compound; space group; system; theory; remark; result
Ca3(SeO4)(TeO3)2; P21; -; r2SCAN; -; "elastic constant (C44) 30.9 GPa; elastic constant (C55) 23.2 GPa; elastic constant (C66) 4.6 GPa; elastic constant (C15) -8.7 GPa; elastic constant (C25) -4.7 GPa; elastic constant (C35) -2.8 GPa"
Al4C2SeS; I-4; 300 K; r2SCAN; -; "lattice thermal conductivity 33 W/(m K); isotopically pure lattice thermal conductivity 36 W/(m K); lattice thermal conductivity in 100 nm grains 15 W/(m K); lattice thermal diffusivity 17 mm²/s; isochoric heat capacity 1.95 MJ/(m³ K); heat capacity weighted anharmonic linewidth percent of frequency 0.35"
YMgTl; P-62m; -; r2SCAN + SOC; The undoped crystal's own electrons and holes change the coefficient by 10 μV/K or more up to 10²⁰ per cm³ at 300 K, up to 10²⁰ at 600 K and up to 10²¹ at 900 K, and the second set's often at heavier doping and lower temperature too. Those values, of which some even have their sign reversed, hang on the overlap, and on giving electrons and holes the same relaxation time. r2SCAN can close a real gap. HSE06 gives these bands no gap; "undoped Seebeck coefficient (300 K) -27 μV/K; undoped Seebeck coefficient (600 K) -35 μV/K; undoped Seebeck coefficient (900 K) -26 μV/K"
MgRhF6; R-3; -; r2SCAN; -; "rms displacement along one axis at 0 K (Mg) 0.053 Å; rms displacement along one axis at 0 K (Rh) 0.034 Å; rms displacement along one axis at 0 K (F) 0.063 Å"